Calculated properties

## Ge1 Mg4 S2 (space group Fd-3m, cubic), (111) facet
DFT-r2SCAN results
surface energy per unit area: 0.44 J m-2

## Ca2 Hf3 N5 (space group R-3m, rhombohedral)
r²SCAN+rVV10 results
E_f: -1.94 eV/atom

## B1 Mn2 Pd6 (space group Fm-3m, cubic)
DFT-r2SCAN results
total magnetic moment per atom: 1.04 μB per atom

## BaNi2P4 (space group P6222), (10-14) surface, no spin
DFT-r2SCAN results
work function: 3.80 eV

## Al1 Mg2 O5 Sc1 (space group R3m, rhombohedral)
DFT-HSE06 results
calculated min. direct gap: 5.71 eV

## PaCo4B (space group P6/mmm)
DFT-r2SCAN results
E_f: -0.26 eV/atom

## Cl2 F2 Ti1 (space group I4_1/a, tetragonal)
a learned potential, on a structure that the potential relaxed and DFT didn't results
volume of the MLFF-optimized structure without DFT optimization: 21.12 Å3/atom
formation energy from a machine-learning potential on its own relaxed structure without DFT relaxation: -2.585 eV/atom
MLP-predicted formation energy with respect to competing phases for a structure relaxed by the MLP only, without DFT: 15 meV atom⁻¹

## Ga2 Mg3 Ru1 (space group Immm, orthorhombic)
DFT-r2SCAN results
incompressibility: 78 GPa

## Mg6 Sc1 Y1 (space group Fm-3m, cubic)
DFT-r2SCAN results
volume per atom: 24.1 Å3/atom

## MgCr3Se4 (space group I4/mmm)
DFT-r2SCAN results
incompressibility: 78 GPa

## Al1 Ba1 O6 Sr1 Ta1 (space group F-43m, cubic)
r²SCAN, Reuss's bound at 300 K results
r2SCAN-calculated K_Reuss at room temperature: 175.3 GPa

## Cd2ZnBeS4 (space group I-4)
r²SCAN+rVV10 results
density: 4.36 g/cc
ΔE vs. competing phases: 20 meV atom⁻¹
cohesion energy: 3.49 eV/atom